DFT results

Within r²SCAN+rVV10, the reaction Hf(NMe2)4 → C8H23HfN4* + H* (by C-H scission; Hf(NMe2)4 = tetrakis(dimethylamido)hafnium) at a full inhibitor layer of diethyl disulfide (bound by Et2S2 → 2 C2H5S*; 2.7 per nm²), less one molecule per cell, on clean tungsten (110) surface (simulation cell cross-section 1.48 nm²) (remark: an unconfirmed saddle) is found to have a C–H distance of the forming or breaking bond in the activated complex of 1.57 Å, a H–W distance of the forming or breaking bond in the activated complex of 1.82 Å and a C–W distance of the forming or breaking bond in the activated complex of 2.51 Å. Within r²SCAN+rVV10, the reaction Ru(EtCp)2 → C14H17Ru* + H* (by C-H scission; Ru(EtCp)2 = bis(ethylcyclopentadienyl)ruthenium) at a full inhibitor layer of (dimethylamino)trimethylsilane (bound by SiMe3(NMe2) → SiC5H14N* + ½ H2; 1.9 per nm²), less one molecule per cell, on clean copper (110) surface (simulation cell cross-section 1.08 nm²) is found to have a C–H distance of the forming or breaking bond in the activated complex of 1.56 Å, a H–Cu distance of the forming or breaking bond in the activated complex of 1.56 Å and a C–Cu distance of the forming or breaking bond in the activated complex of 2.00 Å. Within r²SCAN+rVV10, the reaction Ru(tmm)(CO)3 → C7H5O3Ru* + H* (by C-H scission; Ru(tmm)(CO)3 = tricarbonyl(trimethylenemethane)ruthenium) at a full inhibitor layer of benzoic acid (bound by PhCOOH → C7H5O2* + ½ H2; 1.9 per nm²) on clean ruthenium (0001) surface (simulation cell cross-section 1.57 nm²) (remark: the inhibitors move aside, over an unknown barrier) is found to have a C–H distance of the forming or breaking bond in the activated complex of 1.56 Å, a H–Ru distance of the forming or breaking bond in the activated complex of 1.63 Å and a C–Ru distance of the forming or breaking bond in the activated complex of 2.11 Å.